crystal & space group & case & method & remark & result \\
\hline
hydroxylated (101) face of α-cristobalite SiO$_{2}$ with 4.9 OH nm⁻² present as single silanols & - & band of the torsion of OH bonded to Si (one mode per cell) at the reacting site before the step O-MoCl4* + H2O → O-MoCl3(OH)* + HCl (earlier: MoCl5 binds at O-H and loses Cl as HCl), 1.6 nm² supercell & rev-vdW-DF2 & such values missed their lab check in r2SCAN+rVV10 & harmonic vibrational frequency 504 1/cm \\
tetragonal Al$_{2}$Cu & I4/mcm & Ru diffusing by the vacancy mechanism, Al sublattice, paired with V_Al, rich limits at the elemental references or the onset of spontaneous vacancy formation, other compounds not considered & DFT-r2SCAN & this method missed its lab check; an upper bound; diffusion in real samples may be far faster & Q with thermal equilibrium vacancies (Cu-rich limit) 2.15 eV; Q with thermal equilibrium vacancies (Al-rich limit) 2.39 eV \\
elementary step *Al(CH$_{3}$CH(CH$_{2}$)CH$_{3}$)3F → *Al(CH$_{3}$CH(CH$_{2}$)CH$_{3}$)3 + *F over the Al-terminated RuAl (100) facet & - & - & RPBE//rev-vdW-DF2 & this method puts whole depositions too far uphill & ΔE$_{r}$ (each adsorbed species calculated separately) 0.67 eV \\
4H-SiC:As (P63mc, [As] = 1.3×10²¹ cm⁻³, 2.78% of C sites) & - & r2SCAN cell dimensions of the dopant-free crystal, periodic neutral dopants, h site 4-fold coordinated by Si, local point group 3m, spin-orbit effects excluded & HSE06 on r²SCAN geometries & not checked against measurements; another form is close in energy, and other methods may prefer it & electron Fermi energy (E$_{F}$ − E$_{c}$) with the donors replaced by host atoms and their electrons compensated by jellium 0.384 eV \\
InP & - & $\mathrm{Va_{In}}$-mediated $\mathrm{Ti_{In}}$ diffusion, path: the lowest for long-range travel, charge -2 & DFT-r2SCAN & this method missed its lab check & migration barrier at a hydrostatic volumetric strain of -1.5% 1.540 eV; migration barrier at a hydrostatic volumetric strain of +1.5% 1.522 eV; E$_{m}$ at -2% biaxial (001) in-plane strain, most favourable orientation 1.421 eV; E$_{m}$ at +2% biaxial (001) in-plane strain, most favourable orientation 1.411 eV; migration energy at -1% strain under uniaxial stress along [110], most favorable orientation 1.490 eV; migration energy at +1% strain under uniaxial stress along [110], most favorable orientation 1.504 eV \\
Mo-substitutional Ge in freestanding ML 2H-MoTe$_{2}$ & - & - & dielectric-dependent range-separated hybrid r²SCAN & the defect holds the carrier little better than the perfect sheet does; a charge is only barely stable; such values missed their lab check & (−1/−2) double acceptor level above the valence band 1.76 eV; (−1/−2) double acceptor level below the conduction band 0.14 eV; (-1/-2) transition level referenced to vacuum -3.64 eV \\
aluminum-doped 3C-SiC (F-43m) with [Al_Si] = 7.6×10²⁰ cm⁻³ (1.56% of that sublattice) & - & non-SOC calculation, ordered array of neutral impurities, host at its undoped r2SCAN lattice constants & HSE06 on r²SCAN geometries & this method missed its lab check & calculated doped-minus-undoped band gap difference using the host-like band edges -0.060 eV \\
amorphous InGaZnO4 & - & O atom (bonded to 2 Ga and 1 Zn at 1.87 to 1.96 Å), defect-free, quenched sample 8 & r²SCAN with semicore states & such values missed their lab check; a learned potential made the glass & ¹⁷O NMR quadrupolar coupling parameter C_Q 4.97 MHz \\
cubic AlNi & Pm-3m & B at a vacancy trap on the Ni sublattice, B coordination: 8 Al + 6 Ni, vacancy E$_{f}$ included, reference states: α-B (rhombohedral) and pure Ni & DFT-r2SCAN & not checked against measurements & solution energy E$_{sol}$ excluding zero-point energy 2.73 eV \\
otherwise clean GaN(11-20) & - & reaction H2O(g) + H* → OH* + H2(g) (exchange with a surface group; the molecule's H atom bonds to the surface group's H atom, and the rest of the molecule stays on the surface) at a surface Ga atom, 1.14 nm² cell & transition-state theory on rev-vdW-DF2//r²SCAN+rVV10 & not checked against measurements; the barrier may be largely the molecule's release from another site & log_10 r for barrier crossing from the gas phase (r in s⁻¹ per unoccupied site, p = 1 Torr, T = 700 °C) 1.4; log_10 r for barrier crossing from the gas phase (r in s⁻¹ per unoccupied site, p = 1 Torr, T = 900 °C) 1.6; log_10 r for barrier crossing from the gas phase (r in s⁻¹ per unoccupied site, p = 1 Torr, T = 1100 °C) 1.8; base-10 log of the elementary-step rate constant, in s⁻¹, from the adsorbed initial state at 700 °C 4.7; base-10 log of the elementary-step rate constant, in s⁻¹, from the adsorbed initial state at 900 °C 6.2; base-10 log of the elementary-step rate constant, in s⁻¹, from the adsorbed initial state at 1100 °C 7.3 \\
reaction Ti(CH3CH(CH3)O)3(CH3C(CH3)O)* → Ti(CH3CH(CH3)O)3* + CH3C(CH3)O* on N/Ti-terminated TiN(100) & - & - & harmonic transition-state theory on rev-vdW-DF2 & this method missed its lab check on barriers & log10 k$_{fwd}$ (s⁻¹) at 200 °C -0.9; log10 k$_{fwd}$ (s⁻¹) at 300 °C 2.1; log10 k$_{fwd}$ (s⁻¹) at 400 °C 4.2; base-10 logarithm of the per-site reverse rate constant in s⁻¹ at 300 °C and unit coverages 9.5 \\
an isolated pair of neutral Ca and Cs atoms & - & lowest electronic state found, the interaction energy over the bare nuclei's repulsion & scalar-relativistic r²SCAN & not checked against measurements & screening function of the repulsive pair potential at 2 Å 0.00101; screening function of the repulsive pair potential at 2.2 Å 0.000630; screening function of the repulsive pair potential at 2.4 Å 0.000406; screening function of the repulsive pair potential at 2.6 Å 0.000271; screening function of the repulsive pair potential at 2.8 Å 0.000183; screening function of the repulsive pair potential at 3 Å 0.000120 \\
amorphous InGaO_x (In/Ga = 2/1) & - & Ga atom (bonded to 4 O; 3.37 Å from the defect) at an O vacancy (charge 0; the missing O was bonded to 3 In and 1 Ga; nearest metals In at 1.7 Å, In at 2.0 Å, Ga at 2.2 Å, In at 2.7 Å and Ga at 3.3 Å) & DFT-r2SCAN & not checked against measurements; a learned potential made the glass; includes a lasting rearrangement of the glass; with the core hole its sign may differ & Ga 1s binding energy shift without final-state effects, relative to the Ga average in the defect-free film 0.36 eV; Ga 1s binding energy shift without final-state effects, relative to the same atom in the absence of the defect 0.22 eV \\
ZrO$_{2}$ in the tetragonal P42/nmc phase with 6.25% lutetium and 6.25% tantalum substitution on the cation sublattice & - & 0 GPa, Zr$_{28}$Lu$_{2}$Ta$_{2}$O$_{64}$ quasirandom supercell, single configuration & HSE06 on r²SCAN+rVV10 geometries & not checked against measurements & highest occupied energy level vs. that of the polar Pca2_1 polymorph, aligned on the anions -0.12 eV; ΔE$_{CBM}$ vs polar Pca21 phase (anion alignment) 0.08 eV \\
3C-SiC & - & Zn replacing C ($\mathrm{Zn_{C}}$) & DFT-HSE06 & - & (+4/+2) transition level above the valence band 0.56 eV; (+4/+2) transition level below the conduction band 1.67 eV; (+2/+1) double donor level above the valence band 0.94 eV; (+2/+1) double donor level below the conduction band 1.29 eV; (+1/0) donor level above the valence band 1.80 eV; (+1/0) donor level below the conduction band 0.42 eV \\
surface reaction CH$_{2}$C_ads → CHC_ads + H_ads on single-crystal Ru(10-15) & - & - & harmonic transition-state theory on RPBE//rev-vdW-DF2 & - & log10 k$_{fwd}$ (s⁻¹) at 200 °C 10.7; log10 k$_{fwd}$ (s⁻¹) at 300 °C 11.1; log10 k$_{fwd}$ (s⁻¹) at 400 °C 11.4; base-10 logarithm of the per-site reverse rate constant in s⁻¹ at 300 °C and unit coverages 5.9 \\
the aqueous cleavage of the Si-N bond of Si(NH2)2(OH)-N(SiH3)2 (a cluster model of silicon nitride) by HF with H3O⁺ & - & 3 further explicit waters, etchant at 1 mol/L, its parts already together, associative path & r²SCAN-D4/SMD//B3LYP-D4 & this method missed its lab check; probably overstates the barrier, as another protonated group would leave first; ωB97M-V's Si-N barriers are far below those from measured etch rates & effective activation Gibbs energy at 25 °C (maximum rise above the lowest preceding minimum, reactants included) 32.1 kJ/mol; log10(k$_{Eyring}$/s⁻¹) per bond at 25 °C with 1 mol/L pre-associated etchant 7.2 \\
amorphous Al$_{2}$O$_{3}$ surface bearing 7.2 OH groups per nm² & - & reaction O-H* + Ru(EtCp)2 → O-Ru(EtCp)* + EtCpH (Ru(EtCp)2 = bis(ethylcyclopentadienyl)ruthenium) at a full inhibitor layer of (dimethylamino)trimethylsilane (bound by SiMe3(NMe2) + H* → SiC3H9* + C2H7N; 2.7 per nm²), less one molecule per cell,, 1.11 nm² surface unit cell & ωB97M-V//r²SCAN+rVV10 & not checked against measurements; one patch of a glass that a learned potential made; the slab has a lower form & reaction energy to the adsorbed products, relative to the separated reactants 0.70 eV; energy of the separated products relative to the separated reactants 2.22 eV \\
decomposition of chemisorbed or physisorbed Al(CH$_{3}$)Cl$_{2}$ to surface-bound Al(CH$_{3}$)Cl and Cl on Al/Rh-terminated RhAl(110) & - & - & RPBE//rev-vdW-DF2 & no saddle was found on the path & E$_{max}$(proposed path) − E(adsorbed reactant) 0.04 eV; peak energy of the proposed reaction pathway with respect to the gaseous reactant -0.72 eV \\
AlN(0001) with Al on-top site coverages θ(NH$_{2}$) = 0.75 and θ(NH$_{3}$) = 0.25 & - & band of the umbrella of NH3 bonded to Al (3 modes per cell), 1.0 nm² supercell & r²SCAN+rVV10 & the slab has an unscreened polarization field & ω$_{harm}$ (intensity-weighted mean) 1273 1/cm; harmonic vibrational frequency upon H-to-D isotopic substitution 966 1/cm \\
the first transition state in the aqueous cleavage of the Si-C bond of Si(CH2SiH3)F2-CH2SiH3 (a cluster model of SiC or SiCO) by HF & - & 3 further explicit waters, etchant at 1 mol/L, associative path; at this point: Si-F forms and H transfer & B3LYP-D4/C-PCM & - & Si–C distance to the leaving group 1.850 Å; imaginary-mode frequency ν$_{i}$ (magnitude) 204 1/cm; silicon–fluorine separation along the forming bond 2.275 Å; ∠(incoming group···central atom–leaving group) 83 ° \\
adsorbate-free β-Ga$_{2}$O$_{3}$(010) & - & reaction Ga(acac)2* + Hacac(g) → Ga(acac)3* + H* (on O) at a top Ga atom (originally bonded to 3 O), surface unit cell of 1.37 nm² & r²SCAN+rVV10 & not checked against measurements; a state may be metastable; crowded by its periodic images; the surface is metastable, as it has a lower form & ΔE$_{rxn}$ for the ligand-uptake step -2.29 eV \\
one Mo dopant at a first-layer Al lattice site of the Al(111) slab & - & - & rev-vdW-DF2 & - & vertical offset of Mo above the highest atoms of the clean substrate -0.28 Å; off-site displacement of Mo 0.28 Å; minimum Mo–Al interatomic distance 2.63 Å; atoms-in-molecules (AIM) charge of molybdenum -1.52 e; Δr$_{max}$ (host atoms) 0.10 Å \\
cubic ZnS & F-43m & APB on (110), with in-plane displacement from the ideal configuration, p-type, carrier density 10×10²⁰ cm⁻³ & PBEsol on r²SCAN geometries & not checked against measurements & planar fault energy 1983 mJ/m² \\
the reaction IrCl3* + Al* → IrCl2* + AlCl* on Ir(111) & - & - & rev-vdW-DF2 & this method puts whole depositions too far uphill; a bond is so stretched that an adsorbate may be little more than its pieces & ΔE$_{r}$ (each adsorbed species calculated separately) -1.28 eV \\
TaN & P-6m2 & dissolved Cu, rich limits set by the pure elements or spontaneous vacancies, ignoring other compounds & PBEsol on r²SCAN geometries & the same calculation in r2SCAN missed its lab check; may not be converged with the cell's size; this route is in doubt & equilibrium activation energy Q for diffusion via N vacancies in the Ta-rich limit, measured from its lowest-energy site 6.65 eV; activation energy for N-vacancy-mediated diffusion at equilibrium under N-rich conditions, referenced to the most stable site 14.66 eV \\
gas-phase dissociative electron attachment e⁻ + AlH2(NMe2) → AlH2 + NMe2⁻ & - & - & PBE0-D3(BJ)//ωB97X-D3(BJ) & not checked against measurements & reaction threshold energy from thermochemistry at 0 K 3.44 eV \\
VOCl$_{3}$ + Si$_{2}$H$_{6}$ → VO(SiH$_{3}$)Cl$_{2}$ + SiH$_{3}$Cl (silylation, gas phase) & - & - & transition-state theory with Eckart tunneling on r²SCAN-D4//ωB97X-D3(BJ) & not checked against measurements & log10 rate constant (cm3 molecule-1 s-1, 100 °C, high-P limit) -36.1; log10 rate constant (cm3 molecule-1 s-1, 200 °C, high-P limit) -31.6; log10 rate constant (cm3 molecule-1 s-1, 300 °C, high-P limit) -28.6; log10 rate constant (cm3 molecule-1 s-1, 400 °C, high-P limit) -26.4 \\
dissociative electron ionisation of an isolated ScCl$_{2}$Br molecule giving neutral ScCl$_{2}$, Br⁺ and 2 outgoing electrons & - & - & ωB97M-V//ωB97X-D3(BJ) & not checked against measurements; unsure, as CCSD(T) disagrees & reaction threshold energy from thermochemistry at 0 K 16.05 eV \\
abstraction reaction GeCl$_{4}$ + CH$_{3}$ → GeCl$_{3}$ + CH$_{3}$Cl in the gas phase & - & - & transition-state theory with Eckart tunneling on ωB97M-V//ωB97X-D3(BJ) & - & log10 rate constant (cm3 molecule-1 s-1, 100 °C, high-P limit) -22.8; log10 rate constant (cm3 molecule-1 s-1, 200 °C, high-P limit) -20.6; log10 rate constant (cm3 molecule-1 s-1, 300 °C, high-P limit) -19.2; log10 rate constant (cm3 molecule-1 s-1, 400 °C, high-P limit) -18.2 \\
the gas-phase dissociation CH2SiH3 → SiH3CH + H & - & parent molecule: silylmethyl radical & ωB97M-V//ωB97X-D3(BJ) & not checked against measurements & dissociation energy at 0 K 4.38 eV \\
monoclinic HfO$_{2}$ (-111) surface after fluorination (18.3 × 10¹⁴ F atoms/cm²) & - & surface Hf atom (bonded to 3 O and 4 F, and to F of the adsorbate; 2.2 Å below the adsorbate-free surface's top heavy atom) beside reacted F2 (split into 2 × F (on Hf)), adsorbate coverage of 0.76 per nm² & r²SCAN ΔSCF on r²SCAN+rVV10 geometries & its lab check passed, but had no case like this; the surface is metastable, as it has a lower form; other products may be lower; less sure for a transition metal in a compound & Hf 4f7/2 BE shift from the substrate signal 1.23 eV; Hf 4f7/2 BE shift from the substrate line (initial-state part only) 0.97 eV; relaxation contribution to the Hf 4f7/2 chemical shift with respect to the substrate peak 0.26 eV \\